{"compound": "bare Cu(111) against amorphous Si3N4 having 4.3 NH2 and 4.3 NH sites per nm²", "system": "initial uptake of MoF6 with no inhibitor, under 10 Pa of precursor", "method": "transition-state theory on r2SCAN+rVV10 (no better than guessing on published processes)", "remark": "this method missed its lab check on sticking probabilities; first steps on ideal surfaces, not a film's selectivity; one patch of a glass that a learned potential made; the limits are for a further step that takes 1 s or no time; the slab has a lower form; this approach missed its lab check on selectivity", "lower limit of log_10[R_uptake(Cu(111))/R_uptake(Si3N4)] at 250 °C": -7.4, "lower limit of log_10[R_uptake(Cu(111))/R_uptake(Si3N4)] at 400 °C": -8.2, "lower limit of log_10[R_uptake(Cu(111))/R_uptake(Si3N4)] at 550 °C": -8.5, "upper bound for the uptake rate on Cu(111) relative to that on Si3N4, as log10, at 250 °C": 0.2, "upper bound for the uptake rate on Cu(111) relative to that on Si3N4, as log10, at 400 °C": 1.0, "upper bound for the uptake rate on Cu(111) relative to that on Si3N4, as log10, at 550 °C": 1.7}